First-principles data

## Pt2Pd2Fe (space group I4/mmm)
r²SCAN results
net magnetic moment μ: 0.00 Bohr magnetons per atom

## V6Mg2Cu8BaO26 (space group Pm)
r²SCAN results
net magnetic moment μ: 0.00 Bohr magnetons per atom